c-Si, complex formed by interstitial C and B on a lattice site, charge 0, spin 1/2, about C2v symmetry, nucleus: Si with 1 B at 2.04 Å and 3 Si at 2.34 to 2.39 Å, 2.97 Å from the atom with the most spin, mean of 2 alike by HSE06 (remark: the isotropic part lacks core polarization) -> isotropic hyperfine interaction with the ²⁹Si nucleus -124 MHz, anisotropic HF interaction constant b for ²⁹Si (defined by A∥ = a + 2b) -8.08 MHz
4H-SiC (space group P63mc), Si on C's site, 4H polytype, charge +1, spin 1/2, on the quasi-cubic site of C, about C1 symmetry, nucleus: Si with 3 C at 1.85 to 1.87 Å and 1 Si at 2.22 Å, 2.22 Å from the atom with the most spin by DD-PBE0 on HSE06 geometries (remark: the isotropic part lacks core polarization) -> isotropic hyperfine interaction with the ²⁹Si nucleus -2.83 MHz, anisotropic HF interaction constant b for ²⁹Si (defined by A∥ = a + 2b) -17.3 MHz
β-Si$_{3}$N$_{4}$ (space group No. 176), complex formed by interstitial O and a P substitutional on Si, charge 0, spin 1/2, about Cs symmetry, nucleus: Si with 4 N at 1.73 to 1.75 Å, 3.34 Å from the atom with the most spin, mean of 2 alike by HSE06 (remark: the isotropic part lacks core polarization) -> isotropic hyperfine interaction with the ²⁹Si nucleus 2.31 MHz, anisotropic HF interaction constant b for ²⁹Si (defined by A∥ = a + 2b) -0.52 MHz